RPBE run on Re diffusion along the coincidence interface of Rh(111) with Ti-terminated TiN(111), matched at 16:13 surface cells, rotated by 13.9°, TiN strained by -0.4% and -0.4% (remark: the same calculation in r2SCAN missed its lab check; an idealized interface; metastable, as the host can rebuild around the defect; not relaxed in its magnetic state) finished: migration energy of the Re–vacancy pair on Rh sites along [-101] = 2.54 eV, migration energy of the Re–vacancy pair on Rh sites along [1-21] = 2.54 eV